r²SCAN predicts that K2RhO3 [Immm] has a maximum magnetic moment on an individual atom of 0.82 Bohr magnetons, a magnetization of 0.00 T, a magnitude of the spin polarization at the Fermi level of 0.00 % and an energy gain of the FM state over the most stable alternative spin configuration of -4 meV per magnetic atom.
r²SCAN gives Ni2Pd4CuAg [P4/mmm] a maximum magnetic moment on an individual atom of 1.12 Bohr magnetons, a magnetization of 0.31 T, a magnitude of the spin polarization at the Fermi level of 53 % and an energy gain of the FM state over the most stable alternative spin configuration of 4 meV per magnetic atom.
r²SCAN predicts that Ca2TiReO6 [P21/c] has a maximum magnetic moment on an individual atom of 1.26 Bohr magnetons, a magnetization of 0.00 T and an energy gain of the FM state over the most stable alternative spin configuration of -103 meV per magnetic atom.
r²SCAN gives HfNi3B2 [P6/mmm] a maximum magnetic moment on an individual atom of 0.24 Bohr magnetons, a magnetization of 0.21 T, a magnitude of the spin polarization at the Fermi level of 19 % and an energy gain of the FM state over the most stable alternative spin configuration of 10 meV per magnetic atom.
r2SCAN+U predicts that Zn3FeO4 [Pmn21] has a maximum magnetic moment on an individual atom of 3.32 Bohr magnetons, a magnetization of 0.00 T and an energy gain of the FM state over the most stable alternative spin configuration of -1 meV per magnetic atom.
r²SCAN predicts that VRuAs [P-62m] has a maximum magnetic moment on an individual atom of 1.95 Bohr magnetons, a magnetization of 0.00 T, a magnitude of the spin polarization at the Fermi level of 0.00 % and an energy gain of the FM state over the most stable alternative spin configuration of -53 meV per magnetic atom.
r²SCAN gives SrCoSc2S6 [Cm] (remark: the magnetic order is undecided) a maximum magnetic moment on an individual atom of 1.12 Bohr magnetons, a magnetization of 0.01 T, a magnitude of the spin polarization at the Fermi level of 94 % and an energy gain of the FM state over the most stable alternative spin configuration of 0.0 meV per magnetic atom.
r2SCAN+rVV10 gives Bi2WO7 [P-1] a maximum magnetic moment on an individual atom of 0.53 Bohr magnetons, a magnetization of 0.00 T and an energy gain of the FM state over the most stable alternative spin configuration of -11 meV per magnetic atom.
r²SCAN gives Ba2SrFeN3 [P-3] a maximum magnetic moment on an individual atom of 1.62 Bohr magnetons, a magnetization of 0.00 T and an energy gain of the FM state over the most stable alternative spin configuration of -35 meV per magnetic atom.
r2SCAN+U predicts that GaTi3O6 [Pmn21] (remark: the magnetic order is undecided) has a maximum magnetic moment on an individual atom of 0.31 Bohr magnetons, a magnetization of 0.01 T, a magnitude of the spin polarization at the Fermi level of 20 % and an energy gain of the FM state over the most stable alternative spin configuration of 0.0 meV per magnetic atom.
r²SCAN predicts that Y2Ge [Pmma] (remark: the magnetic order is undecided) has a maximum magnetic moment on an individual atom of 0.24 Bohr magnetons, a magnetization of 0.01 T, a magnitude of the spin polarization at the Fermi level of 16 % and an energy gain of the FM state over the most stable alternative spin configuration of 2 meV per magnetic atom.
r²SCAN gives AlNb3O6 [R3m] (remark: the magnetic order is undecided) a maximum magnetic moment on an individual atom of 0.37 Bohr magnetons, a magnetization of 0.04 T, a magnitude of the spin polarization at the Fermi level of 85 % and an energy gain of the FM state over the most stable alternative spin configuration of 0.0 meV per magnetic atom.
r2SCAN+rVV10 gives Mn2SiTe4 [P-4m2] a maximum magnetic moment on an individual atom of 4.04 Bohr magnetons, a magnetization of 0.00 T and an energy gain of the FM state over the most stable alternative spin configuration of -479 meV per magnetic atom.
r2SCAN+U gives FeMoO3 [P-31c] a maximum magnetic moment on an individual atom of 4.00 Bohr magnetons, a magnetization of 0.00 T and an energy gain of the FM state over the most stable alternative spin configuration of -350 meV per magnetic atom.
r²SCAN gives EuNi3N3 [Pmm2] (remark: the magnetic order is undecided) a maximum magnetic moment on an individual atom of 6.51 Bohr magnetons, a magnetization of 0.48 T and a magnitude of the spin polarization at the Fermi level of 72 %.
r2SCAN+rVV10 gives CoNi2Zn2P2S2 [Pmm2] a maximum magnetic moment on an individual atom of 1.56 Bohr magnetons, a magnetization of 0.00 T, a magnitude of the spin polarization at the Fermi level of 0.00 % and an energy gain of the FM state over the most stable alternative spin configuration of -25 meV per magnetic atom.
r²SCAN gives V3Mn2Fe [P-3m1] a maximum magnetic moment on an individual atom of 2.86 Bohr magnetons, a magnetization of 0.18 T and a magnitude of the spin polarization at the Fermi level of 11 %.
r²SCAN predicts that MgPdC [P3] (remark: the magnetic order is undecided) has a maximum magnetic moment on an individual atom of 0.32 Bohr magnetons, a magnetization of 0.03 T, a magnitude of the spin polarization at the Fermi level of 2 % and an energy gain of the FM state over the most stable alternative spin configuration of 0.0 meV per magnetic atom.
r2SCAN+U+rVV10 predicts that Bi2Ni2O5 [C2/m] has a maximum magnetic moment on an individual atom of 1.68 Bohr magnetons, a magnetization of 0.00 T and an energy gain of the FM state over the most stable alternative spin configuration of -0.7 meV per magnetic atom.
r²SCAN predicts that Ca3AgRuO6 [R-3c] has a maximum magnetic moment on an individual atom of 1.53 Bohr magnetons, a magnetization of 0.00 T and an energy gain of the FM state over the most stable alternative spin configuration of -24 meV per magnetic atom.
r²SCAN predicts that V2SiO4 [Pnma] (remark: the magnetic order is undecided) has a maximum magnetic moment on an individual atom of 2.24 Bohr magnetons, a magnetization of 0.00 T and an energy gain of the FM state over the most stable alternative spin configuration of -92 meV per magnetic atom.
r2SCAN+U+rVV10 gives CoSnO4 [P21/c] a maximum magnetic moment on an individual atom of 0.96 Bohr magnetons, a magnetization of 0.00 T and an energy gain of the FM state over the most stable alternative spin configuration of -1 meV per magnetic atom.
r2SCAN+U predicts that Fe3AsO6 [R3] (remark: the magnetic order is undecided) has a maximum magnetic moment on an individual atom of 3.68 Bohr magnetons, a magnetization of 0.36 T and an energy gain of the FM state over the most stable alternative spin configuration of -191 meV per magnetic atom.
r2SCAN+U gives dimolybdenum trioxide (Mo2O3) [Pbca] a maximum magnetic moment on an individual atom of 1.71 Bohr magnetons and a magnetization of 0.00 T.
r²SCAN gives Ir2SiO6 [P21] a maximum magnetic moment on an individual atom of 0.31 Bohr magnetons, a magnetization of 0.00 T, a magnitude of the spin polarization at the Fermi level of 0.00 % and an energy gain of the FM state over the most stable alternative spin configuration of -7 meV per magnetic atom.
r2SCAN+rVV10 predicts that Bi4Fe2O9 [R3] has a maximum magnetic moment on an individual atom of 3.59 Bohr magnetons, a magnetization of 0.00 T and an energy gain of the FM state over the most stable alternative spin configuration of -264 meV per magnetic atom.
HSE06+D3 predicts that AuRuF7 [P21/c] has a maximum magnetic moment on an individual atom of 1.59 Bohr magnetons, a magnetization of 0.00 T and an energy gain of the FM state over the most stable alternative spin configuration of -9 meV per magnetic atom.
GGA-PBEsol gives LuMnC2 [P63/mmc] a maximum magnetic moment on an individual atom of 1.39 Bohr magnetons, a magnetization of 0.40 T, a magnitude of the spin polarization at the Fermi level of 11 % and an energy gain of the FM state over the most stable alternative spin configuration of 5 meV per magnetic atom.
r²SCAN predicts that YZn2MoO6 [P1] (remark: the magnetic order is undecided) has a maximum magnetic moment on an individual atom of 0.48 Bohr magnetons, a magnetization of 0.00 T and an energy gain of the FM state over the most stable alternative spin configuration of -1 meV per magnetic atom.
r²SCAN gives Ba2LuO5 [P1] (remark: the magnetic order is undecided) a maximum magnetic moment on an individual atom of 0.24 Bohr magnetons, a magnetization of 0.04 T, a magnitude of the spin polarization at the Fermi level of 68 % and an energy gain of the FM state over the most stable alternative spin configuration of 0.0 meV per magnetic atom.
r²SCAN gives MnFe2B2 [P4/mbm] a maximum magnetic moment on an individual atom of 2.85 Bohr magnetons, a magnetization of 1.82 T, a magnitude of the spin polarization at the Fermi level of 71 % and an energy gain of the FM state over the most stable alternative spin configuration of 103 meV per magnetic atom.
HSE gives Fe5O8 [P43212] (remark: the magnetic order is undecided) a maximum magnetic moment on an individual atom of 3.89 Bohr magnetons, a magnetization of 0.32 T and an energy gain of the FM state over the most stable alternative spin configuration of -246 meV per magnetic atom.